When a substitutional scandium impurity at the hafnium site (3-fold site) in Cr2Hf2C3 (R3m) (12.5% Sc-doped) is calculated with PBEsol+DMFT, the maximum PM-phase persistent d-shell moment is 0.347 Bohr magnetons and the largest unscreened (instantaneous) d-shell local moment is 1.961 Bohr magnetons.
When Ta4TiPt3 (Cmmm) is calculated with MACE-MPA-0 (machine-learned potential) (remark: doubtful: it relaxed to a cell whose proportions differ from the given one's by over 8%), the aggregate shear-wave velocity V_S is 1.711 km/s and the Debye temperature Θ_D from the average sound velocity is 226.1 K.
We ran MACE-MPA-0 (machine-learned potential) on In3Ga3PSb5 (Cm) and found that its E_form is -0.2 eV atom⁻¹.
We ran BEEF-vdW on the (100) LaGaAl3 surface (I4mm) (6.4 Å thick film) and found that its work function is 4.2 eV.
When Pb substituting for Sb in Yb4Rh7Sb6 (Im-3m) (1 in 24) is calculated with DFT-PBEsol, the substitution energy E_sub is 1.0 eV.
We ran r2SCAN+SOC on Rh substituting for Mo in MoIr3 (P63/mmc) (1 in 6) and found that its N(E) within ~0.4 eV of E_F is 0.743 states/eV per atom.
When the (110) Ca3SnSe4 surface (P4/mmm) (8.8 Å thick film) is calculated with PET-OMAD-S (machine-learned potential), the surface energy is 0.4 J/m2.
When VCr8 (I4/mmm) is calculated with MACE-MPA-0 (machine-learned potential), the bulk modulus B is 228 GPa.